CaLa4Al2 (R-3m)
functional: r2SCAN
electric field gradient (EFG) V_zz at calcium nuclei: -0.16 ×10²¹ V/m²
quadrupole asymmetry parameter for calcium: 0.00
Ca NQCC (absolute value): 0.162 MHz
frequency of the uppermost Ca NQR line: 0.035 MHz
electric field gradient (EFG) V_zz at aluminum nuclei: -0.16 ×10²¹ V/m²
quadrupole asymmetry parameter for aluminum: 0.00

Sc₆MgAl₂ (P4₂/mnm, no. 136)
functional: r2SCAN
shortest Sc–Al bond length: 3.03 Å
shortest Sc–Mg bond length: 3.03 Å

Hg₂RhV₂S₆ (C2/m, no. 12)
functional: r2SCAN+rVV10
magnitude of the V spin magnetic moment with spin-orbit coupling: 0.95 μ_B
net spin moment with SOC: 1.67 μB per formula unit

Sr₆Ag₅Ga (Immm, no. 71)
functional: r2SCAN
g(E_F): 0.74 per eV per atom

Ba₈NiRh₂ (C2/m, no. 12)
functional: r2SCAN+rVV10
shortest Ba–Rh bond length: 2.74 Å
shortest Ba–Ni bond length: 2.96 Å

Mn₂RhAu (Pmmm, no. 47)
functional: r2SCAN
magnitude of the Mn spin magnetic moment with spin-orbit coupling: 4.00 μ_B

TmNi₃Ga₂ (P6/mmm, no. 191)
functional: r2SCAN
N_5d(E_F) of Tm in states/(eV·Tm atom): 0.45
N_3d(E_F) of Ni in states/(eV·Ni atom): 0.41
N_4s(E_F) of Ga in states/(eV·Ga atom): 0.023
N_4p(E_F) of Ga in states/(eV·Ga atom): 0.30

MnSi₂ (P4/mmm, no. 123)
functional: r2SCAN
fractional change in magnetic moment per fractional change in volume: 0.54
bulk modulus of elasticity: 184 GPa

CeSc₃Ru₃ (R3m, no. 160)
functional: r2SCAN
enthalpy of formation: -0.54 eV atom⁻¹

alpha-Eu₂GeS₄
functional: HSE06
computed E_g^dir: 2.03 eV

Ca2La2Zn3 (R-3m)
functional: r2SCAN
La NQCC (absolute value): 27.9 MHz
frequency of the uppermost La NQR line: 5.99 MHz

LuIr2 (Fd-3m)
functional: r2SCAN
g(E_F): 0.55 per eV per atom